First-principles data

Compound; Symmetry; Case; Functional; Remark; Result
rhombohedral Sn4Fe3Ru; R3; -; PET-OMat-S (machine-learned potential); -; "elastic stiffness c44 35.72 GPa; ν (Hill average) 0.293; aggregate compressional wave velocity V_P 3.846 km s⁻¹; aggregate shear-wave velocity V_S 2.079 km s⁻¹; elastic-constant Debye temperature T_D 267.6 K"
orthorhombic SbSI; Pnma; [001] axis strained by +2.25%, remaining dimensions unchanged; LDA; doubtful; harmonic mean of the directional hole effective masses 0.547 m_e
tetragonal ZnSn2MgO4; P4/nmm; at a pressure of 2 GPa; PBE+D3(BJ); -; volume 14.0 Å³ per atom
tetragonal Al2NiRu; P4/mmm; [100] axis strained by -1.5%, remaining dimensions unchanged; PBEsol; -; theoretical band-gap energy 0.00 eV